DFT results

Pb5S2SeTe2 in I4mm | LAK | enthalpy of formation: -0.61 eV per atom
BeMgGe2As4 in I-42m | DFT-PBEsol | enthalpy of formation: -0.15 eV per atom
Y6Al3O2 in I4/mmm | SevenNet-l3i5 (machine-learned potential) | enthalpy of formation: -1.24 eV per atom
Rh4CuZnGa2 in P4/mmm | BLYP (remark: doubtful: it includes the strain energy of another functional's geometry) | enthalpy of formation: -0.35 eV per atom
SnSi5Ge6 in C222 | DFT-PBEsol | enthalpy of formation: 0.04 eV per atom
calcium indium oxide (CaIn2O4) in R-3m | r²SCAN+rVV10 | enthalpy of formation: -2.21 eV per atom
TiTa6Nb2 in P-3m1 | hybrid DFT (HSE06) (remark: doubtful: it includes the strain energy of another functional's geometry) | enthalpy of formation: 0.02 eV per atom
MgLa2HfO6 in R-3 | DFT (r2SCAN) | enthalpy of formation: -3.71 eV per atom